With r2SCAN+rVV10, we obtain for Nb₆BiS₈ (space group P3̄, trigonal) a highest Drude plasma frequency along any direction of 3.29 eV and a range of the plasma energy ħω_p over all directions (highest minus lowest) of 1.84 eV.
Calculations on Y3RuI3 (space group P21/m) with r2SCAN+rVV10 yield a highest Drude plasma frequency along any direction of 1.33 eV and a range of the plasma energy ħω_p over all directions (highest minus lowest) of 0.95 eV.
Calculations on TaNb5Te4 (space group P4mm) with r2SCAN+rVV10 yield a highest Drude plasma frequency along any direction of 5.03 eV and a range of the plasma energy ħω_p over all directions (highest minus lowest) of 3.60 eV.
Calculations on IrLuH (space group P4/mmm, tetragonal) with r2SCAN+rVV10 yield a highest Drude plasma frequency along any direction of 8.52 eV and a range of the plasma energy ħω_p over all directions (highest minus lowest) of 5.49 eV.
Calculations on ZnAu₃ (space group Cmce, orthorhombic) with r2SCAN+rVV10 yield a highest Drude plasma frequency along any direction of 4.97 eV and a range of the plasma energy ħω_p over all directions (highest minus lowest) of 0.44 eV.
Calculations on Nb₂PTe₂ (space group R3̄m, rhombohedral) with r2SCAN+rVV10 yield a highest Drude plasma frequency along any direction of 4.18 eV and a range of the plasma energy ħω_p over all directions (highest minus lowest) of 3.49 eV.
Calculations on Bi₅Na₂ (space group P4/mbm, tetragonal) with r2SCAN+rVV10 yield a highest Drude plasma frequency along any direction of 9.17 eV and a range of the plasma energy ħω_p over all directions (highest minus lowest) of 2.92 eV.
With r2SCAN+rVV10, we obtain for In₁₂Ti₂N (space group P3̄m1, trigonal) a highest Drude plasma frequency along any direction of 7.06 eV and a range of the plasma energy ħω_p over all directions (highest minus lowest) of 4.01 eV.
Calculations on Ta₂ScC₂N (space group P4/nmm, tetragonal) with r2SCAN+rVV10 yield a highest Drude plasma frequency along any direction of 6.68 eV and a range of the plasma energy ħω_p over all directions (highest minus lowest) of 1.42 eV.
With r2SCAN+rVV10, we obtain for Lu3Ir2Si3 (space group Cmcm) a highest Drude plasma frequency along any direction of 2.80 eV and a range of the plasma energy ħω_p over all directions (highest minus lowest) of 1.16 eV.
Calculations on InCa₂N (space group Cmcm, orthorhombic) with r2SCAN+rVV10 yield a highest Drude plasma frequency along any direction of 3.96 eV and a range of the plasma energy ħω_p over all directions (highest minus lowest) of 3.39 eV.
Calculations on triclinic IrTe₂ (space group P1̄, triclinic) with r2SCAN+rVV10 yield a highest Drude plasma frequency along any direction of 4.40 eV and an average in-plane plasma frequency of 3.53 eV.
Calculations on Pt₅Pr₄Sr (space group Cmcm, orthorhombic) with r2SCAN+rVV10 yield a highest Drude plasma frequency along any direction of 5.04 eV and a range of the plasma energy ħω_p over all directions (highest minus lowest) of 3.15 eV.
With r2SCAN+rVV10, we obtain for LaH (space group R3̄m, rhombohedral) a highest Drude plasma frequency along any direction of 3.37 eV and a range of the plasma energy ħω_p over all directions (highest minus lowest) of 0.37 eV.
With r2SCAN+rVV10, we obtain for Ir₂Lu₅ (space group C2/c, monoclinic) a highest Drude plasma frequency along any direction of 2.02 eV and a range of the plasma energy ħω_p over all directions (highest minus lowest) of 0.57 eV.
With r2SCAN+rVV10, we obtain for PbAg₂Li₄Si (space group R3̄m, rhombohedral) a highest Drude plasma frequency along any direction of 5.22 eV and a range of the plasma energy ħω_p over all directions (highest minus lowest) of 2.87 eV.
Calculations on Nb₃ScC₄ (space group P4/mmm, tetragonal) with r2SCAN+rVV10 yield a highest Drude plasma frequency along any direction of 5.51 eV and a range of the plasma energy ħω_p over all directions (highest minus lowest) of 1.67 eV.
Calculations on NiNb₄P (space group P4/mcc, tetragonal) with r2SCAN+rVV10 yield a highest Drude plasma frequency along any direction of 3.46 eV and a range of the plasma energy ħω_p over all directions (highest minus lowest) of 0.81 eV.
Calculations on CuLaP₂ (space group I4/mmm, tetragonal) with r2SCAN+rVV10 yield a highest Drude plasma frequency along any direction of 5.72 eV and an intermediate-to-minimum plasma frequency ratio of 5.7.
With r2SCAN+rVV10, we obtain for PrPt (space group Cmcm) a highest Drude plasma frequency along any direction of 6.07 eV and a range of the plasma energy ħω_p over all directions (highest minus lowest) of 1.90 eV.
Calculations on Bi₂Pd (space group I4/mmm, tetragonal) with r2SCAN+rVV10 yield a highest Drude plasma frequency along any direction of 6.82 eV and a range of the plasma energy ħω_p over all directions (highest minus lowest) of 1.15 eV.
With r2SCAN+rVV10, we obtain for Ni6HgIn5 (space group Pmm2) a highest Drude plasma frequency along any direction of 7.19 eV and a range of the plasma energy ħω_p over all directions (highest minus lowest) of 4.75 eV.
Calculations on Tl₃YO (space group P4/nmm, tetragonal) with r2SCAN+rVV10 yield a highest Drude plasma frequency along any direction of 5.58 eV and a range of the plasma energy ħω_p over all directions (highest minus lowest) of 4.19 eV.
With r2SCAN+rVV10, we obtain for Sn₃Sr₅ (space group I4/mcm, tetragonal) a highest Drude plasma frequency along any direction of 0.72 eV and a range of the plasma energy ħω_p over all directions (highest minus lowest) of 0.17 eV.